Computed values

At the PBE level, the (010) surface plane of TaNbO₅ (tantalum niobium oxide) (P2₁/m, monoclinic) (9.6 Å thin film) (remark: doubtful: it includes the strain energy of another functional's geometry) shows a surface energy of 0.67 J/m^2. At the PBEsol level, the (001) surface plane of cubic zirconium oxide sulfide (11.4 Å thin film) shows a surface energy of 1.54 J/m^2. At the PBE+D3(BJ) level, CuSnO2 (P4mm) shows a heat of formation of -0.78 eV per atom. At the PBEsol level, a neutral Se monovacancy (site 5 of 5) in Hg₃Cd₃Se₅Te (P3m1, trigonal) (36-atom host supercell) shows a theoretical electronic gap between occupied and empty levels of 0.000 eV. At the RPBE+U level, the (11-20) surface plane of 9R-zinc monosulfide (3.8 Å thin film) shows a VBM depth below vacuum of 6.43 eV. In experiments on ZnS (phase not stated), the ionisation energy is 7.5 eV. At the LDA level, Nb2AlC MAX phase (P63/mmc) shows a density of electronic states g(E) within roughly 0.4 eV on either side of the Fermi level of 0.387 states/eV per atom. At the PBE+D3(BJ) level, a two-dimensional (2D) nanosheet of InSbSeTe₂ (R3m, rhombohedral) (3-layer slab) (remark: doubtful: the k-mesh, or the interpolation on it, may be too coarse) shows a vacuum work function of 5.35 eV. According to r2SCAN+rVV10, Br substituting for O (next to 2 Ta and 1 W) in TaWO4 (Cmmm) (12.5% Br) has a density of electronic states g(E) within roughly 0.4 eV on either side of the Fermi level of 0.354 states/eV per atom. According to PBEsol, a Cs atom occupying a Ba lattice site in HgBa₂CuO₄ (mercury barium copper oxide) (P4/mmm, tetragonal) (sublattice concentration 1/8) has a cell parameter a of 3.841 angstrom, a c lattice constant of 9.701 angstrom, an average distance from the dopant site to its 8 nearest neighbors of 3.010 angstrom and a relative change in volume per atom of 0.070 %. According to PBEsol, the (10-10) surface plane of hcp elemental magnesium (P6₃/mmc, hexagonal) (5.5 Å thin film) has a density of electronic states g(E) within roughly 0.2 eV on either side of the Fermi level of 0.519 states/eV per atom. According to PBE+D3(BJ), ordered Mg₀.₂Zn₀.₄Cd₀.₄O (Cm, monoclinic) (remark: doubtful: it includes the strain energy of another functional's geometry) has a heat of formation of -1.48 eV per atom. According to GFN1-xTB (tight binding), zinc-blende SiGe (F-43m) has a θ_D^el of 383.4 K. According to PBEsol, the (100) surface plane of Li-Ag compound LiAg₃ (I4/mmm, tetragonal) (6.0 Å thin film) has a surface energy of 0.99 J/m^2. According to PET-MAD-S 1.6 (machine-learned potential), the (100) surface plane of V-Ir compound VIr₃ (I4/mmm, tetragonal) (3.8 Å thin film) has a surface energy of 3.04 J/m^2. According to LDA, ordered Al₀.₅Ga₀.₅Sb (P-4m2, tetragonal) has a V/N of 28.1 Å3/atom. At the PBE level, a thin (010)-oriented layer of Y₃Sc₂InN₆ (yttrium scandium indium nitride) (~7 Å thick ({110} of the parent tetragonal lattice), outermost Y replaced by La) shows an EA of 1.64 eV. At the PBEsol level, a Ge atom occupying an Al lattice site (site 2 of 2) in D022 titanium trialuminide (sublattice concentration 1/27) shows a cell parameter a of 3.816 angstrom, a c lattice constant of 8.548 angstrom, an average distance from the dopant site to its 12 nearest neighbors of 2.818 angstrom and a relative change in volume per atom of -0.288 %. At the vdW-DF-C09 level, the (11-20) surface of WAlN2 (P3m1) (4.5 Å film) (remark: doubtful: it includes the strain energy of another functional's geometry) shows a surface energy of 2.06 J/m^2. At the PBEsol level, the (010) surface plane of Hf₂TiMoC₄ (hafnium titanium molybdenum carbide) (C2/m, monoclinic) (4.7 Å thin film) shows a density of electronic states g(E) within roughly 0.2 eV on either side of the Fermi level of 0.529 states/eV per atom. According to WC, β-carborundum has a compression modulus of 217 GPa. Experimentally, it has a bulk modulus of 220 GPa (β). According to PBE, the (001) surface of wolframite-type MnMoO4 (P2/c) (7.5 Å film) (remark: not the ground state) has a VBM depth below vacuum of 5.46 eV. At the PBEsol level, SnSiO4 (C2) shows a heat of formation of -2.07 eV per atom. According to WC, the (100) surface plane of Cd₃SeTe₂ (Imm2, orthorhombic) (4.5 Å thin film) (remark: doubtful: it includes the strain energy of another functional's geometry) has a surface energy of 0.27 J/m^2. According to PBEsol, the (010) surface of NaNO2 (Imm2) (8.1 Å film) has a surface energy of 0.35 J/m^2.